Antimony incorporated on the silicon sublattice (Sb_Si) in δ-FeAl3Si2 in #60 (1 out of 8) was studied in r²SCAN+rVV10, where its substitution energy equals 0.81 eV. Within r2SCAN, Zn substituting for Au (next to 6 Al and 3 Sc) in ScAuAl in P-62c (1 in 12) is found to have a substitution energy of 1.08 eV. Within HSE06, titanium incorporated on the aluminum sublattice (Ti_Al) in A15 Mo3Al (1 out of 8) (remark: doubtful: it includes the strain energy of another functional's geometry) is found to have a substitution energy of 0.90 eV. Within optB88-vdW, Nb substituting for Ti in HfTi2B4 in Immm (1 in 10) (remark: doubtful: it includes the strain energy of another functional's geometry) is found to have a substitution energy of 0.13 eV. Cadmium incorporated on the indium sublattice (Cd_In) (site 1 of 2) in InGaPAs in #3 (1 out of 6) was studied in r2SCAN, where its substitution energy equals 1.04 eV. Zinc incorporated on the indium sublattice (Zn_In) (site 1 of 3) in Ag2In in #187 (1 out of 16) was studied in HSE06 (remark: doubtful: it includes the strain energy of another functional's geometry), where its substitution energy equals -0.09 eV. I substituting for Te in Ag2CdSnTe4 in I-42m (1 in 16) was studied in HSE06 (remark: doubtful: it includes the strain energy of another functional's geometry), where its substitution energy equals 0.44 eV. Lithium incorporated on the tantalum sublattice (Li_Ta) in cubic perovskite KTaO3 (1 out of 8) was studied in PBEsol, where its substitution energy equals 12.52 eV. Silicon incorporated on the aluminum sublattice (Si_Al) in SrTaIr2Al in #119 (1 out of 5) was studied in HSE06 (remark: doubtful: it includes the strain energy of another functional's geometry), where its substitution energy equals 0.23 eV. Lead incorporated on the palladium sublattice (Pb_Pd) in TaPd2 in #71 (1 out of 18) was studied in PBEsol, where its substitution energy equals 1.67 eV. Platinum incorporated on the aluminum sublattice (Pt_Al) in Mn2CoAl in #216 (1 out of 8) was studied in r2SCAN (remark: doubtful), where its substitution energy equals 0.61 eV. Sc substituting for Zr in ZrCuGa in F-43m (1 in 8) was studied in PET-OMAD-S (machine-learned potential), where its substitution energy equals -0.03 eV. Iodine incorporated on the tellurium sublattice (I_Te) in Na5CuO2Te in #123 (1 out of 4) was studied in MACE-MPA-0 (machine-learned potential), where its substitution energy equals -0.09 eV. S substituting for I in AuI in Cmcm (1 in 16) was studied in rVV10, where its substitution energy equals 1.07 eV. Cr substituting for Nb in Nb in Im-3m (1 in 32) was studied in PBEsol, where its substitution energy equals 0.41 eV. Lithium incorporated on the zinc sublattice (Li_Zn) in La2Rh3ZnP4 in #115 (1 out of 4) was studied in r²SCAN+SOC, where its substitution energy equals -0.93 eV. Within PBEsol, Co substituting for Pt in Ti3Pt in Pm-3n (1 in 8) is found to have a substitution energy of 2.13 eV. Within mBEEF, arsenic incorporated on the aluminum sublattice (As_Al) in NiAs-type AlP (1 out of 18) (remark: doubtful: it includes the strain energy of another functional's geometry) is found to have a substitution energy of 1.87 eV. Within PET-OMAD-S (machine-learned potential), lutetium incorporated on the indium sublattice (Lu_In) in Pd3In in #221 (1 out of 8) is found to have a substitution energy of -1.18 eV. Tin incorporated on the sulfur sublattice (Sn_S) in 1T-VS2 (1 out of 18) was studied in r²SCAN+D3(BJ), where its substitution energy equals 0.82 eV. Antimony incorporated on the calcium sublattice (Sb_Ca) in B1 CaO (1 out of 16) was studied in PET-OMat-S (machine-learned potential), where its substitution energy equals 5.77 eV. Zinc incorporated on the indium sublattice (Zn_In) (site 1 of 3) in In6GaSb7 in #12 (1 out of 18) was studied in HSE06 (remark: doubtful: it includes the strain energy of another functional's geometry), where its substitution energy equals 0.34 eV. Within PBEsol, gallium incorporated on the silicon sublattice (Ga_Si) (next to 3 Ge, 3 Mo, 2 Si and 2 Ta) in TaMo3Ge4Si4 in #6 (1 out of 8) is found to have a substitution energy of 0.90 eV. Pd substituting for Ag (next to 4 Ag, 5 Co and 3 Cu) in Co2Ag2Cu3 in Cm (1 in 10) was studied in PET-OMat-S (machine-learned potential), where its substitution energy equals -0.70 eV. Arsenic incorporated on the silicon sublattice (As_Si) in Ca3Pt4Si2 in #12 (1 out of 6) was studied in TM (remark: doubtful: it includes the strain energy of another functional's geometry), where its substitution energy equals 0.19 eV. Within r²SCAN+D3(BJ), Nb substituting for V in VAl4O7 in Cmcm (1 in 4) (remark: doubtful: it includes the strain energy of another functional's geometry) is found to have a substitution energy of 1.96 eV. Within MS-B86bl, molybdenum incorporated on the niobium sublattice (Mo_Nb) in Ta4NbCN4 in #156 (1 out of 4) (remark: doubtful: it includes the strain energy of another functional's geometry) is found to have a substitution energy of 0.46 eV. Boron incorporated on the oxygen sublattice (B_O) in Sr3MgO in #221 (1 out of 8) was studied in LDA (remark: doubtful: it includes the strain energy of another functional's geometry), where its substitution energy equals 8.78 eV. Fluorine incorporated on the oxygen sublattice (F_O) (3-fold site) in Rb2H2SeO2Cl4 in #36 (1 out of 8) was studied in r²SCAN+D3(BJ)-ATM (remark: doubtful: it includes the strain energy of another functional's geometry), where its substitution energy equals -0.08 eV. Within r2SCAN, Ga substituting for Au in Au4Cu4Ge in I4/mmm (1 in 12) (remark: doubtful) is found to have a substitution energy of -0.28 eV. Within HSE06+D3(BJ), Ti substituting for Hf (next to 4 Se and 2 Te) in Hf3ZrSe5Te3 in P1 (1 in 6) is found to have a substitution energy of 0.83 eV. Within PET-OMat-S (machine-learned potential), tin incorporated on the hafnium sublattice (Sn_Hf) (next to 2 S and 4 Se) in a sheet of Hf2Zr3S7Se3 (1 out of 4) is found to have a substitution energy of 3.67 eV.